According to r2SCAN, the Ir-Cu-In compound IrCuIn4 in P4/mmm has a mean Bader charge (Ir) of -1.33 e, a mean Bader charge (Cu) of -0.52 e and a mean Bader charge (In) of 0.46 e.
According to HSE06, Sr2AgTcO6 (strontium silver technetium oxide) in P21/c has a calculated least direct gap of 1.36 eV and a calculated band gap with spin-orbit coupling of 1.34 eV.